At the r2SCAN level, triclinic Pd2AsO4 (No. 2) shows a single-crystal elastic constant C44 of 35.9 GPa, a single-crystal elastic constant C55 of 46.7 GPa, a single-crystal elastic constant C66 of 28.8 GPa, a single-crystal elastic constant C14 of 9.7 GPa, a single-crystal elastic constant C15 of -6.3 GPa and a single-crystal elastic constant C16 of 0.4 GPa.

At the r²SCAN+rVV10 level, monoclinic Tl3Li2KI6 (No. 12) shows an I 5p-band center vs. VBM (occupied states) of -1.68 eV.